First-principles data

amorphous InGaZnO4, O atom (bonded to 2 Ga and 1 Zn; 3.15 Å from the defect) at interstitial H (charge -1; as H on metal; nearest metals Ga at 1.6 Å, Zn at 1.8 Å, Zn at 2.9 Å, Zn at 3.2 Å and Zn at 3.3 Å)
functional: r2SCAN
remark: such values missed their lab check; a learned potential made the glass; the structure isn't a minimum in HSE06; usually not the lowest form at this charge
¹⁷O quadrupole coupling C_Q (eQV_zz/h): 4.93 MHz
electric-field-gradient (EFG) asymmetry η: 0.60

amorphous mixed oxide of indium, gallium and zinc in the atomic proportions 2:2:1, O atom (bonded to 4 In at 2.10 to 2.18 Å), quenched sample no. 5, free of defects
functional: HSE06 on r2SCAN geometries
remark: such values missed their lab check; a learned potential made the glass
¹⁷O quadrupole coupling C_Q (eQV_zz/h): 3.61 MHz

amorphous mixed oxide of indium, gallium and zinc in the atomic proportions 1:1:2, O atom (bonded to 1 In and 3 Zn; 3.00 Å from the defect) at interstitial H (charge -1; as H on metal; nearest metals In at 1.8 Å, In at 1.9 Å, Zn at 2.2 Å, Zn at 2.9 Å and Zn at 3.2 Å)
functional: r2SCAN
remark: such values missed their lab check; a learned potential made the glass; usually not the lowest form at this charge; includes a lasting rearrangement of the glass; the sign means little, as η is near 1
¹⁷O quadrupole coupling C_Q (eQV_zz/h): 1.83 MHz
electric-field-gradient (EFG) asymmetry η: 0.91

amorphous mixed oxide of indium, gallium and zinc in the atomic proportions 1:3:6, O atom (bonded to 1 Ga and 3 Zn; 3.83 Å from the defect) at interstitial H (charge -1; as a hydroxyl; nearest metals Zn at 2.4 Å, Zn at 2.4 Å, Zn at 2.6 Å, Ga at 2.7 Å and Ga at 2.8 Å)
functional: LAK on r2SCAN geometries
remark: such values missed their lab check; a learned potential made the glass; metals trap two of the electrons, and in HSE06 such forms are almost never as stable as charge +1; includes a lasting rearrangement of the glass
¹⁷O quadrupole coupling C_Q (eQV_zz/h): 2.19 MHz

amorphous mixed oxide of indium, gallium and zinc in the atomic proportions 4:2:3, O atom (bonded to 1 In, 1 Ga and 2 Zn at 1.85 to 2.28 Å), quenched sample no. 5, free of defects
functional: r2SCAN with semicore states
remark: such values missed their lab check; a learned potential made the glass
¹⁷O quadrupole coupling C_Q (eQV_zz/h): 2.75 MHz

amorphous mixed oxide of indium, gallium and zinc in the atomic proportions 3:1:1, O atom (bonded to 4 In; 3.07 Å from the defect) at interstitial H (charge +1; as a hydroxyl; nearest metals In at 2.5 Å, Zn at 2.6 Å, In at 2.8 Å, In at 2.8 Å and Zn at 2.8 Å)
functional: LAK on r2SCAN geometries
remark: such values missed their lab check; a learned potential made the glass; includes a lasting rearrangement of the glass
¹⁷O quadrupole coupling C_Q (eQV_zz/h): 3.24 MHz